- InGa5Sb6 (R3), neutral Sb vacancy (site 2 of 4), 24-atom cell: SCAN+rVV10 theoretical occupied-unoccupied gap 0.000 eV
- palmierite-type strontium orthovanadate, tin at the vanadium position, 12.5% Sn: LDA+U (remark: doubtful: the cell's symmetry or starting geometry may have kept it from a lower structure) theoretical occupied-unoccupied gap 0.000 eV
- chalcopyrite copper indium diselenide, antimony at the selenium position, 1 in 16: SG4 theoretical occupied-unoccupied gap 0.000 eV
- delafossite silver indium oxide, rhenium at the silver position, 1 in 7: r²SCAN theoretical occupied-unoccupied gap 0.000 eV
- In6P4AsSb (P3m1, No. 156), neutral antisite antimony on the indium sublattice (site 5 of 6), 36-atom cell: rev-vdW-DF2 theoretical occupied-unoccupied gap 0.000 eV
- pyrite-type PdN2 (Pa-3), Br substituting for N, 1 in 32: HSE06 theoretical occupied-unoccupied gap 0.000 eV
- H2NiC2N4 (Pnnm, No. 58), antimony at the nickel position, 1 in 4: DD-RSH-CAM theoretical occupied-unoccupied gap 1.927 eV, total magnetic moment per cell 5 Bohr magnetons, largest single-site spin moment (m_max) 1.832 Bohr magnetons
- GaAlSb2 (Pmm2), Pb substituting for Ga (site 3 of 3), 1 in 6: optB86b-vdW theoretical occupied-unoccupied gap 0.000 eV
- Al4TiGeO10 (Amm2, No. 38), neutral antisite titanium on the aluminum sublattice (site 2 of 2), 48-atom cell: DD-r2SCANH theoretical occupied-unoccupied gap 3.248 eV, total magnetic moment per cell 1 Bohr magnetons, largest single-site spin moment (m_max) 0.728 Bohr magnetons
- pyrite-type PbO2 (Pa-3): HSE06 theoretical occupied-unoccupied gap 0.110 eV
- cadmium tin phosphide chalcopyrite, cobalt at the tin position, 1 in 8: r²SCAN theoretical occupied-unoccupied gap 0.000 eV
- SnGeSi6 (P3m1, No. 156), neutral interstitial oxygen atom, 32-atom cell: SG4 theoretical occupied-unoccupied gap 0.000 eV
- ZrSn3SSe7 (P1, No. 1), chlorine at the selenium position (site 1 of 7), 1 in 14: HSE06+D3(BJ) theoretical occupied-unoccupied gap 0.000 eV
- Sn3GeSi2N8 (R3m, No. 160), phosphorus at the nitrogen position (next to 2 Si and 2 Sn), 1 in 16: optB88-vdW theoretical occupied-unoccupied gap 0.000 eV
- NaAg2AsO4 (I-42m), Bi substituting for As, 1 in 4: PBEsol theoretical occupied-unoccupied gap 0.000 eV
- TiSn3S7Se (R3m), neutral S vacancy (site 2 of 3), 24-atom cell: SCAN+rVV10 theoretical occupied-unoccupied gap 0.167 eV